Computed values

SiO$_{2}$ (amorphous, dried, strained and exposed Si, free OH: 1.4/nm²), surface O atom (bonded to Si, and to Si of the adsorbate; 0.8 Å below the adsorbate-free surface's top heavy atom) beside reacted Si(nPr)Cl3 (split into C3H7Cl2Si (on O) and Cl (on Si)), 0.69 nm⁻² coverage by PBEsol ΔSCF on r2SCAN+rVV10 geometries (remark: its lab check passed, but had no case like this; one small patch, and a learned potential made the glass; the surface is metastable, as it has a lower form; other products may be lower) -> core-level O 1s binding energy (from the vacuum level of the adsorbate-free surface, calibrated to one measured line) 538.00 eV, core-level O 1s binding-energy shift (relative to the substrate's own line) -0.18 eV
bare Mo(110) surface, O atom (bonded to Ru) of intact adsorbed RuO4, 0.89 nm⁻² coverage by r2SCAN ΔSCF on r2SCAN+rVV10 geometries (remark: its lab check passed, but had no case like this; partly dissociated, with a bond stretched by over 18%; at best metastable, as a reacted form is lower; a charge-transfer final state, so the main line may lie higher) -> core-level O 1s binding energy (from the Fermi level, calibrated to one measured line) 529.98 eV
amorphous HfO2 with 6.7 OH per nm², surface O atom (bonded to 3 Hf; 3.9 Å below the adsorbate-free surface's top heavy atom) beside intact adsorbed ZrCp(NMe2)3, coverage 0.84 per nm² by PBEsol ΔSCF on r2SCAN+rVV10 geometries (remark: its lab check passed, but had no case like this; one small patch, and a learned potential made the glass; a bond of the surface opens) -> core-level O 1s binding energy (from the vacuum level of the adsorbate-free surface, calibrated to one measured line) 534.38 eV, core-level O 1s binding-energy shift (relative to the substrate's own line) -0.13 eV
(0001)-oriented α-Al$_{2}$O$_{3}$ with its surface hydroxylated to 15.3 bridging OH per nm², surface O atom (bonded to H and Al, and to Ge of the adsorbate; donating an H bond to O; 0.2 Å above the adsorbate-free surface's top heavy atom) beside intact adsorbed GeF4, 0.73 nm⁻² coverage by HSE06 ΔSCF on r2SCAN+rVV10 geometries (remark: its lab check passed, but had no case like this) -> core-level O 1s binding energy (from the vacuum level of the adsorbate-free surface, calibrated to one measured line) 537.22 eV, core-level O 1s binding-energy shift (relative to the substrate's own line) 3.06 eV
Ru(0001) surface with a 1/4 ML p(2×2) oxygen adlayer in hcp hollow sites, O atom (bonded to C, and to Ru of the surface) of intact adsorbed tBuCOOH, 0.99 nm⁻² coverage by RPBE ΔSCF on r2SCAN+rVV10 geometries (remark: its lab check passed, but had no case like this) -> core-level O 1s binding energy (from the Fermi level, calibrated to one measured line) 531.97 eV
bare amorphous InGaZnO4, surface O atom (bonded to Ga and Zn; accepting an H bond from N; 0.2 Å below the adsorbate-free surface's top heavy atom) beside intact adsorbed SiMe3(NHSiMe3), coverage 0.86 per nm² by r2SCAN ΔSCF on r2SCAN+rVV10 geometries (remark: its lab check passed, but had no case like this; one small patch, and a learned potential made the glass; a bond of the surface opens) -> core-level O 1s binding energy (from the vacuum level of the adsorbate-free surface, calibrated to one measured line) 535.44 eV, core-level O 1s binding-energy shift (relative to the substrate's own line) -0.59 eV, initial-state part of the O 1s shift (relative to the substrate's own line) -0.78 eV, final-state (screening) part of the O 1s shift (relative to the substrate's own line) 0.19 eV
TiN(001)/m-HfO$_{2}$(010)/TiN(001) stack with 3.7 extra O atoms per nm², O atom (bonded to 2 Hf at 2.08 to 2.14 Å and 1 Ti at 2.08 Å; 2.5 Å from the defect's centre; 2.0 Å into the monoclinic HfO2(010) from the electrode's outer plane) at an O vacancy (2.0 Å into the monoclinic HfO2(010) from the electrode's outer plane) in a stack by r2SCAN ΔSCF (remark: atoms' shifts narrowly missed their lab check; one small model of the interface; a lower structure may be missing; the oxide's binding energies are probably too high) -> core-level O 1s binding energy (from the Fermi level, calibrated to one measured line) 530.44 eV
amorphous SiO$_{2}$ capacitor with TaN(001) electrodes and 4.0 excess O atoms per nm², O atom (bonded to 1 Si at 1.65 Å and 1 Ta at 1.92 Å with an angle of 156°; 2.2 Å into the amorphous SiO2 from the electrode's outer plane) in a stack by LAK ΔSCF on r2SCAN geometries (remark: atoms' shifts narrowly missed their lab check; one small model of the interface; the oxide's binding energies are probably too high) -> core-level O 1s binding energy (from the Fermi level, calibrated to one measured line) 531.26 eV